First-principles data

[r²SCAN] Sn3Ge4Si3 (Cm), neutral Ge vacancy (next to 3 Ge and 1 Si), cell size N_atoms = 30: mean radial shift ⟨Δr⟩ of the defect's first neighbours (negative if inward) = -0.605 angstrom, max. displacement of host atoms = 2.269 angstrom
[PBE] Sc2AlN3 (Immm), neutral Sc vacancy, 30-atom cell: mean radial shift ⟨Δr⟩ of the defect's first neighbours (negative if inward) = 0.117 angstrom, max. displacement of host atoms = 0.177 angstrom
[PBE] FeCoSi4 (R-3m), neutral Fe vacancy, cell size N_atoms = 24: mean radial shift ⟨Δr⟩ of the defect's first neighbours (negative if inward) = 0.017 angstrom, max. displacement of host atoms = 0.033 angstrom
[r²SCAN] trirutile cobalt tantalate, neutral O vacancy (site 1 of 2), cell size N_atoms = 36: mean radial shift ⟨Δr⟩ of the defect's first neighbours (negative if inward) = 0.081 angstrom, max. displacement of host atoms = 0.278 angstrom
[r²SCAN] Ga3AlP2Sb2 (Cm), neutral Sb vacancy (next to 2 Al and 2 Ga), cell size N_atoms = 32: mean radial shift ⟨Δr⟩ of the defect's first neighbours (negative if inward) = -0.207 angstrom, max. displacement of host atoms = 0.674 angstrom
[PBEsol] AlIn3NSb3 (R3m), neutral antisite In on the Al sublattice, +1.2% biaxial epitaxial strain on (0001) (ordered-phase indexing), 32-atom simulation cell (remark: doubtful: the result may have an error that comes from the set-up or the analysis): mean radial shift ⟨Δr⟩ of the defect's first neighbours (negative if inward) = 0.075 angstrom
[r²SCAN] Co3Zn2O8 (P63mc), neutral Zn-on-Co antisite, 26-atom cell: mean radial shift ⟨Δr⟩ of the defect's first neighbours (negative if inward) = 0.120 angstrom, max. displacement of host atoms = 0.179 angstrom
[PBEsol] Ti2SiGe (P2/m), neutral antisite Ge on the Ti sublattice, +1.5% biaxial epitaxial strain on (001) (ordered-phase indexing), 24-atom simulation cell: mean radial shift ⟨Δr⟩ of the defect's first neighbours (negative if inward) = 0.032 angstrom, max. displacement of host atoms = 0.258 angstrom
[PBE] Ba4Ti2PtO10 (Cmce), neutral Ti vacancy, cell size N_atoms = 34: mean radial shift ⟨Δr⟩ of the defect's first neighbours (negative if inward) = 0.199 angstrom, max. displacement of host atoms = 0.615 angstrom
[PBE+D3(BJ)] SnPtSSe3 (P3m1), neutral antisite Pt on the Se sublattice (site 3 of 3), cell size N_atoms = 24: mean radial shift ⟨Δr⟩ of the defect's first neighbours (negative if inward) = -0.164 angstrom, max. displacement of host atoms = 0.227 angstrom
[PBE+D3(BJ)] HfSSe (P3m1), neutral Se vacancy, cell size N_atoms = 27: mean radial shift ⟨Δr⟩ of the defect's first neighbours (negative if inward) = 0.296 angstrom, max. displacement of host atoms = 0.296 angstrom
[PBE] Si2GeSn (P-4m2), neutral antisite Si on the Ge sublattice, cell size N_atoms = 32: mean radial shift ⟨Δr⟩ of the defect's first neighbours (negative if inward) = -0.052 angstrom, max. displacement of host atoms = 0.052 angstrom
[PBEsol] zinc tungstate (P2/c), neutral antisite W on the Zn sublattice, cell size N_atoms = 24: mean radial shift ⟨Δr⟩ of the defect's first neighbours (negative if inward) = -0.089 angstrom, max. displacement of host atoms = 0.136 angstrom
[PBEsol] In7Bi (P-6m2), neutral In vacancy (site 1 of 3), cell size N_atoms = 24: mean radial shift ⟨Δr⟩ of the defect's first neighbours (negative if inward) = -0.066 angstrom, max. displacement of host atoms = 0.186 angstrom
[PBEsol] Cd2STe (R3m), neutral Te-on-S antisite (site 1 of 2), 32-atom cell: mean radial shift ⟨Δr⟩ of the defect's first neighbours (negative if inward) = 0.196 angstrom, max. displacement of host atoms = 0.327 angstrom
[PBEsol] Sc2InN3 (C2/m), neutral N vacancy (site 2 of 4), cell size N_atoms = 24: mean radial shift ⟨Δr⟩ of the defect's first neighbours (negative if inward) = 0.006 angstrom, max. displacement of host atoms = 0.220 angstrom
[r²SCAN] GeSi7 (P3m1), neutral Si vacancy (site 3 of 7), 32-atom cell (remark: doubtful: the cell, or its vacuum, may be too small for this result): mean radial shift ⟨Δr⟩ of the defect's first neighbours (negative if inward) = 0.389 angstrom, max. displacement of host atoms = 0.667 angstrom
[PBEsol] ScAl3O6 (Cm), neutral O vacancy (next to 3 Al and 1 Sc), cell size N_atoms = 30: mean radial shift ⟨Δr⟩ of the defect's first neighbours (negative if inward) = -0.077 angstrom, max. displacement of host atoms = 0.258 angstrom
[PBEsol] CdZnSnO4 (Imma), neutral Zn vacancy, cell size N_atoms = 28: mean radial shift ⟨Δr⟩ of the defect's first neighbours (negative if inward) = 0.138 angstrom, max. displacement of host atoms = 0.150 angstrom
[r²SCAN] Al2AsSb (P3m1), neutral antisite Al on the As sublattice (site 2 of 3), cell size N_atoms = 48: mean radial shift ⟨Δr⟩ of the defect's first neighbours (negative if inward) = 0.065 angstrom, max. displacement of host atoms = 0.075 angstrom
[PBEsol] Na4TlCl4Br (R-3m), neutral Cl vacancy (next to 6 Na), cell size N_atoms = 30: mean radial shift ⟨Δr⟩ of the defect's first neighbours (negative if inward) = 0.217 angstrom, max. displacement of host atoms = 0.321 angstrom
[PBE] PtPdSi (F-43m), neutral Pt vacancy, cell size N_atoms = 24: mean radial shift ⟨Δr⟩ of the defect's first neighbours (negative if inward) = 0.024 angstrom, max. displacement of host atoms = 0.058 angstrom
[PBE] In2AlAs2Sb (Imm2), neutral Sb vacancy, cell size N_atoms = 30: mean radial shift ⟨Δr⟩ of the defect's first neighbours (negative if inward) = -0.103 angstrom, max. displacement of host atoms = 0.667 angstrom
[PBE] SnGeSiN4 (Pm), neutral Sn vacancy (site 1 of 2), cell size N_atoms = 28: mean radial shift ⟨Δr⟩ of the defect's first neighbours (negative if inward) = 0.076 angstrom, max. displacement of host atoms = 0.299 angstrom
[PBEsol] In3GaAl2N6 (P3m1), neutral antisite Al on the In sublattice (site 3 of 3), cell size N_atoms = 36: mean radial shift ⟨Δr⟩ of the defect's first neighbours (negative if inward) = -0.209 angstrom, max. displacement of host atoms = 0.257 angstrom
[PBEsol] ScCu3In2O6 (C2/m), neutral antisite Sc on the In sublattice, cell size N_atoms = 36: mean radial shift ⟨Δr⟩ of the defect's first neighbours (negative if inward) = -0.056 angstrom, max. displacement of host atoms = 0.059 angstrom
[PBE] In3P2As (I-4m2), neutral As vacancy, 30-atom cell: mean radial shift ⟨Δr⟩ of the defect's first neighbours (negative if inward) = -0.329 angstrom, max. displacement of host atoms = 0.403 angstrom
[PBEsol] CoNi3 (I4/mmm), neutral antisite Ni on the Co sublattice, cell size N_atoms = 32: mean radial shift ⟨Δr⟩ of the defect's first neighbours (negative if inward) = 0.006 angstrom, max. displacement of host atoms = 0.009 angstrom
[PBE] BAlAs2 (P-4m2), neutral As vacancy, cell size N_atoms = 32: mean radial shift ⟨Δr⟩ of the defect's first neighbours (negative if inward) = -0.002 angstrom, max. displacement of host atoms = 0.503 angstrom
[PBEsol] SnGe9Si2 (P3m1), neutral antisite Ge on the Si sublattice (site 1 of 2), cell size N_atoms = 36: mean radial shift ⟨Δr⟩ of the defect's first neighbours (negative if inward) = 0.043 angstrom, max. displacement of host atoms = 0.046 angstrom
[r2SCAN+D3(BJ)] NbMo3Se8 (Pmm2), neutral Se vacancy (site 3 of 4), cell size N_atoms = 24: mean radial shift ⟨Δr⟩ of the defect's first neighbours (negative if inward) = -0.030 angstrom, max. displacement of host atoms = 0.043 angstrom
[r²SCAN] ScBiO2S (P-6m2), neutral antisite Sc on the Bi sublattice, cell size N_atoms = 30: mean radial shift ⟨Δr⟩ of the defect's first neighbours (negative if inward) = -0.128 angstrom, max. displacement of host atoms = 0.169 angstrom